Calculated properties

Within r²SCAN+SOC, Cr₂MnNZn (Amm2, no. 38) is found to have an orbital moment μL of Cr for b-axis magnetisation of -0.014 μB, an orbital moment μL of Mn for b-axis magnetisation of 0.006 μB, a local orbital moment on Cr for spin quantisation along the a axis of -0.015 μB and a local orbital moment on Mn for spin quantisation along the a axis of 0.012 μB.

Mn₂Pt₉Ta (P4/mmm, no. 123) was studied in r²SCAN+SOC, where its orbital contribution to the Ta magnetic moment with spins oriented along the c axis equals -0.008 μB, its orbital contribution to the Mn magnetic moment with spins oriented along the c axis equals 0.026 μB, its local orbital moment on Ta for spin quantisation along the a axis equals -0.006 μB and its local orbital moment on Mn for spin quantisation along the a axis equals 0.026 μB.

Within r²SCAN+SOC, Mn₃SnTa₂ (P6₃/mmc, no. 194) is found to have a local orbital moment on Ta for spin quantisation along the a axis of 0.005 μB and a local orbital moment on Mn for spin quantisation along the a axis of 0.012 μB.

Within r²SCAN+SOC, Mg₃MnO₄ (Cmmm, no. 65) is found to have an orbital moment μL of Mn for b-axis magnetisation of 0.002 μB and a local orbital moment on Mn for spin quantisation along the a axis of 0.003 μB.

Hf3ZrCo8 (R3m) was studied in r²SCAN+SOC, where its orbital contribution to the Zr magnetic moment with spins oriented along the c axis equals -0.032 μB and its local orbital moment on Zr for spin quantisation along the a axis equals -0.027 μB.

Within r²SCAN+SOC, Fe₂IrNi₆ (C2/m, no. 12) is found to have a m_orb(Fe) for M ∥ [101] of 0.068 μB, a m_orb(Ir) for M ∥ [101] of 0.070 μB, an orbital moment μL of Fe for b-axis magnetisation of 0.065 μB and an orbital moment μL of Ir for b-axis magnetisation of 0.081 μB.

Within r²SCAN+SOC, FrFeS2 (C2/c) is found to have a m_orb(Fe) for M ∥ [0.85 0 1] of 0.036 μB and an orbital moment μL of Fe for b-axis magnetisation of 0.032 μB.

CoCu₅Pt₄ (P1̄, no. 2) was studied in r²SCAN+SOC, where its m_orb(Co) for M ∥ [1 −0.43 −0.63] equals 0.035 μB and its m_orb(Co) for M ∥ [1 0.14 0.60] equals 0.035 μB.